{"compound": "a shorted capacitor of polar (Pca21) HfO2 (001) between Ti-ended TiC(111) electrodes", "system": "8 cation planes thick, rock-salt TiC strained to fit the film, abrupt single-domain model, polarization counted from cubic fluorite, planes counted from the interface that the polarization points away from", "method": "r2SCAN+rVV10", "remark": "not checked against measurements; the film became distorted at an interface", "mean cation Bader charge in cation plane 1 [e]": 2.15, "mean cation Bader charge in cation plane 2 [e]": 2.65, "mean cation Bader charge in cation plane 3 [e]": 2.66, "mean cation Bader charge in cation plane 4 [e]": 2.66, "mean cation Bader charge in cation plane 5 [e]": 2.65, "mean cation Bader charge in cation plane 6 [e]": 2.62}
{"compound": "F/SiO2(0001) (α-quartz, F coverage 9.7 nm⁻²)", "system": "etch step (*O)SiF3 + CH3F(g) → *OCH3 + SiF4(g) (CH3F breaking the last Si-O back bond; once the site has reacted with 1 HF), supercell cross-section 1.44 nm²", "method": "r2SCAN+rVV10", "remark": "other bonds change too", "length of the new O-C bond in the product [Å]": 1.44}
{"compound": "cubic magnesium monoxide", "space_group": "No. 225", "system": "S atom occupying an O lattice site (S_O), charge +1, spin 1/2, about D2h symmetry, nucleus: Mg with 5 O at 1.94 to 2.14 Å and 1 S at 2.32 Å, 2.32 Å from the atom with the most spin, mean of 4 alike", "method": "r2SCAN on HSE06 geometries", "remark": "the isotropic part lacks core polarization", "isotropic ²⁵Mg hyperfine coupling a [MHz]": 1.36, "axial ²⁵Mg hyperfine coupling b (A∥ = a + 2b) [MHz]": -0.48}
{"compound": "orthorhombic molybdenum mononitride", "space_group": "No. 62", "system": "Ge atom occupying a Mo lattice site (Ge_Mo), rich limits from the elemental reference phases or the onset of spontaneous vacancy formation, neglecting secondary compound phases", "method": "RPBE on r2SCAN geometries", "remark": "not checked against measurements; the perfect host can distort, which makes this less sure", "solution energy (Mo-rich, Ge from bulk Ge) [eV]": 3.33, "solution energy (N-rich, Ge from bulk Ge) [eV]": 2.89}
{"compound": "Ge(001)-2x1:H", "system": "reaction GeH4(g) + H* → GeH3* + H2(g) (exchange with a surface group; the molecule's Ge atom gives one of its own H atoms to the leaving group, and takes the surface's) at a surface Sn atom next to Ge, periodic surface cell, 2.56 nm²", "method": "HSE06-D3(BJ)//r2SCAN+rVV10", "remark": "not checked against measurements; the path's product lies well above the lowest", "reaction energy (from the separated reactants to the separated products) [eV]": 0.53, "reaction energy (from the separated reactants to the adsorbed products, before desorption) [eV]": 0.46, "desorption energy of the gaseous product [eV]": 0.07}
{"compound": "ALD surface step HCOOH* + Cl* → HCOO* + HCl* on Mo(321) with 7.2 nm⁻² of preadsorbed Cl", "system": "cell cross-section 1.11 nm^2", "method": "r2SCAN+rVV10//rev-vdW-DF2", "remark": "the same calculation in rev-vdW-DF2 missed its lab check on clean surfaces' barriers; the barrier may be too high, as the path starts above the reactants' lowest state; the layer rearranges into a higher form than its reference, and a lower one may exist; it binds differently on the clean surface", "energy of the transition state less that on the clean surface, both relative to the gas [eV]": 1.82}
{"compound": "amorphous In-Ga-Zn-O (In:Ga:Zn = 3:1:1)", "system": "O atom (bonded to 4 In; 3.30 Å from the defect) at an O vacancy holding one H (charge -1; as H on metal; the missing O was bonded to 2 In and 1 Ga; nearest metals In at 2.0 Å, Ga at 2.2 Å, In at 2.3 Å, In at 3.4 Å and Ga at 3.6 Å)", "method": "HSE06 on r2SCAN geometries", "remark": "such values missed their lab check; a learned potential made the glass; metals trap two of the electrons, and in HSE06 such forms are almost never as stable as charge +1", "quadrupole coupling C_Q of ¹⁷O [MHz]": -2.12}
{"compound": "Si–O bond scission in Si(OSiH3)F2-OSiH3, a molecular model of SiO2, via acidic hydrolysis with H3O⁺ in water", "system": "with 2 extra explicit water molecules and 1 M etchant, via an associative route", "method": "ωB97M-V/SMD//B3LYP-D4", "remark": "this method missed its lab check; the change with temperature is unreliable; a lower path may exist; probably too high, as the hydronium must stay beside the bond", "Gibbs energy barrier at 80 °C (largest rise from the reactants or any minimum reached first) [kJ/mol]": 93.6, "log10 of the Eyring rate per bond in s⁻¹ (80 °C, 1 mol/L of etchant)": -1.0, "Gibbs energy barrier at 160 °C (largest rise from the reactants or any minimum reached first) [kJ/mol]": 107.6, "log10 of the Eyring rate per bond in s⁻¹ (160 °C, 1 mol/L of etchant)": 0.0}
{"compound": "cubic niobium(III) nitride", "space_group": "No. 225", "system": "shear plane (110), shear direction [001], remaining stresses zero", "method": "r²SCAN", "remark": "in r2SCAN the structure is unstable, or nearly so, even before it's strained; past the peak, where the crystal may have given way", "true shear stress (at 49% shear strain) [GPa]": 57.2}
{"compound": "Si3H8(ads) → SiH3SiH2(ads) + SiH3(ads) on NbSi2(10-12) (Si termination, Si precoverage 13.7 nm⁻²)", "system": "cell cross-section 1.53 nm^2", "method": "optB88-vdW//rev-vdW-DF2", "remark": "not checked against measurements; the layer has a lower arrangement that the search missed", "reaction energy (each species adsorbed separately) [eV]": -1.11}
{"compound": "gaseous SiH(OEt)2", "system": "name: diethoxohydridosilicon", "method": "G0W0@ωB97X-D3(BJ)//ωB97X-D3(BJ)", "remark": "not checked against measurements", "binding energy of occupied level 19 (counted from the highest, with levels of like energy grouped) [eV]": 31.0, "binding energy of occupied level 20 (counted from the highest, with levels of like energy grouped) [eV]": 31.5}
{"compound": "wurtzite aluminium nitride", "system": "vacancy-Ca pair (V_Al–Ca_Al), total magnetic moment 2 μB for q = -2 and 1 μB for q = -3, metastable configuration at q = -2", "method": "HSE", "remark": "the pair isn't bound at some charges; such values missed their lab check", "emission width at 0 K (electron capture at charge -2) [eV]": 0.54}
{"compound": "amorphous Ga2O3", "system": "O atom (bonded to 3 Ga; 3.78 Å from the defect) at an O vacancy with one H 2.9 Å away (charge -1; as H on metal; the missing O was bonded to 3 Ga; the metals nearest to the vacant site are Ga at 1.3 Å, Ga at 1.6 Å, Ga at 2.6 Å, Ga at 3.5 Å and Ga at 3.5 Å)", "method": "r²SCAN", "remark": "not checked against measurements; a learned potential made the glass; metals trap two of the electrons; without the cell's charged background, about 0.2 eV higher per unit of positive charge; with the core hole its sign may differ", "initial-state O 1s binding-energy shift (relative to its element's mean in the defect-free film) [eV]": -0.16, "initial-state O 1s binding-energy shift (relative to the same atom without the defect) [eV]": -0.26}
{"compound": "amorphous In-Ga-Zn oxide (In:Ga:Zn = 2:1:1)", "system": "O atom (bonded to 2 In and 1 Zn; to 3 In and 1 Zn without the defect; 2.56 Å from the defect) at interstitial H (charge +1; as a hydroxyl; nearest metals Zn at 2.6 Å, In at 2.7 Å, In at 3.0 Å, In at 3.0 Å and In at 3.0 Å)", "method": "LAK on r2SCAN geometries", "remark": "such values missed their lab check; a learned potential made the glass; includes a lasting rearrangement of the glass", "quadrupole coupling C_Q of ¹⁷O [MHz]": -3.50}
{"compound": "monoclinic zirconium(IV) oxide", "space_group": "No. 14", "system": "Mn atom occupying a Zr lattice site (Mn_Zr), spin magnetic moments of 4 and 5 μB in charge states -1 and -2, respectively", "method": "HSE06 + one-dimensional multiphonon theory", "remark": "such values missed their lab check badly, and real capture can be far faster", "direct multiphonon capture cross-section at 300 K (electron capture at charge -1) [cm²]": 4e-19, "direct multiphonon capture cross-section at 150 K (electron capture at charge -1) [cm²]": 5.6e-20, "direct multiphonon capture cross-section at 450 K (electron capture at charge -1) [cm²]": 1.3e-18, "direct multiphonon capture coefficient at 300 K (electron capture at charge -1) [cm³/s]": 2.7e-12, "activation energy of the capture cross-section near 300 K (electron capture at charge -1) [eV]": 0.08}
{"compound": "the gas-phase dissociative ionization e⁻ + AlMe3(NMe3) → AlMe3 + NMe3⁺ + 2 e⁻", "method": "CCSD(T)//ωB97X-D3(BJ)", "remark": "not checked against measurements", "thermochemical threshold energy at 0 K [eV]": 9.06}
{"compound": "(2×1)-reconstructed Si0.5Ge0.5(100) with each dimer atom capped by a single H", "system": "adsorbed product of the step Si-H* + Si2Cl6 → Si-Si(SiCl3)Cl2* + HCl (SiCl3 = trichlorosilyl), surface concentration Γ = 0.82 nm⁻²", "method": "r2SCAN on r2SCAN+rVV10 geometries", "remark": "one random arrangement of the alloy; the product may have lower forms", "shift of the vacuum level by the adsorbate (relative to the adsorbate-free surface) [eV]": 0.29}
{"compound": "GeS2 in non-crystalline form", "system": "reaction S-S + HBr → S-Br + H-S of one molecule with one S-S bond, at one 2.05 Å bond picked for a low transition state, with the attacked S bonded to 1 S and 1 Ge, and the leaving S to 1 S and 1 Ge at an angle of 101° to the bond, at the transition state", "method": "r2SCAN+rVV10", "remark": "a learned potential made the glass; other bonds change too; the highest of 2 saddles", "Bader charge of the attacked S [e]": -0.11, "Bader charge of the leaving S [e]": -0.66, "Bader charge of the molecule's Br [e]": -0.11, "Bader charge of the transferred H [e]": 0.20}
{"compound": "α-In2Se3-type monolayer GaInTe3 (Te-Ga-Te-In-Te, bottom to top)", "system": "centred-middle-anion AbCaB stacking, both metals sixfold, relaxed cell, referenced to the polar form with its fourfold metal below", "method": "r2SCAN+rVV10", "remark": "not checked against measurements; the gap closes away from the polar form, so it's sensitive to the k-mesh", "energy relative to the polar form [meV per 5-atom cell]": 420.97}
{"compound": "H interstitial near the HfO2/GaN(0001) interface", "system": "1.2 Å into the GaN from interface 1, the Ga face, (0001), of GaN against HfO2, bonded to 1 N at charge +1, bonded to 1 Ga + 1 Hf at charge -1, Fermi level at the VBM of GaN, against H2 molecules", "method": "r²SCAN", "remark": "one site in one model; includes a wider rearrangement of the stack; the H stays a proton, with its electrons on the stack's own atoms; not checked against measurements", "formation energy (charge 0) [eV]": 1.82}
{"compound": "oxygen interstitial (O_i) in the vicinity of the Si(001)–SiO2 interface (structural model 2)", "system": "2.4 Å into the Si from interface 1, bonded to 2 Si at charge 0", "method": "HSE", "remark": "one site in one model; shallow levels aren't counted", "stable charge across the gap of Si [e]": 0.00}
{"compound": "amorphous InGaZnO4 quenched at 270 K/ps", "system": "O atom (neighbours Ga at 1.82 Å (which has 4 O), Zn at 1.95 Å (4 O), In at 2.09 Å (3 O); 2.6 Å from the defect) at an O vacancy (charge 0; the missing O was bonded to 1 In and 3 Zn; nearest metals In at 1.4 Å, Zn at 1.7 Å, Zn at 2.1 Å, Zn at 2.4 Å and Ga at 3.7 Å), convolved with a 1 eV broadening function, energies calibrated on the observed peak of ZnO", "method": "r2SCAN with a full core hole", "remark": "such values missed their lab check; a learned potential made the glass", "onset of the O K-edge absorption (where the cross-section reaches 0.25 Mb) [eV]": 531.84, "centroid of the O K-edge absorption (over 528 to 548 eV) [eV]": 538.66, "peak energy of the O K-edge absorption (1st of 2 peaks) [eV]": 535.0, "peak energy of the O K-edge absorption (2nd of 2 peaks) [eV]": 546.7}
{"compound": "O vacancy with added N near the amorphous Al2O3/amorphous InGaZnO4 interface", "system": "1.6 Å into the a-InGaZnO4 from interface 2", "method": "HSE", "remark": "one site in one model; this method missed its lab check", "isotropic N-14 hyperfine coupling of the atom with the most spin (charge state +4) [MHz]": 41.5}
{"compound": "Ga-Zn-O in the amorphous phase (Ga:Zn at. ratio 1:5)", "system": "Zn atom (bonded to 3 O and 1 H; to 4 O without the defect; 1.71 Å from the defect) at interstitial H (charge -1; as H on metal; nearest metals Zn at 1.6 Å, Zn at 1.7 Å, Zn at 2.5 Å, Zn at 3.0 Å and Ga at 3.0 Å)", "method": "r²SCAN", "remark": "such values missed their lab check; a learned potential made the glass; usually not the lowest form at this charge; includes a lasting rearrangement of the glass", "quadrupole coupling C_Q of ⁶⁷Zn [MHz]": -15.3, "field-gradient asymmetry η": 0.88}